hybrid DFT (HSE06) predicts that Sc vacancy in half-Heusler ScPdSb (F-43m) has a transition level above valence band (0/-1) of 0.02 eV, a transition level below conduction band (0/-1) of 0.45 eV, a transition level above valence band (-1/-2) of 0.08 eV, a transition level below conduction band (-1/-2) of 0.39 eV, a transition level above valence band (-2/-3) of 0.18 eV and a transition level below conduction band (-2/-3) of 0.29 eV. hybrid DFT (HSE06) predicts that interstitial Fe in 4H-SiC (P63mc) has a transition level above valence band (+2/+1) of 0.94 eV, a transition level below conduction band (+2/+1) of 2.21 eV, a transition level above valence band (+1/0) of 2.08 eV, a transition level below conduction band (+1/0) of 1.06 eV, a transition level above valence band (0/-1) of 2.59 eV and a transition level below conduction band (0/-1) of 0.55 eV.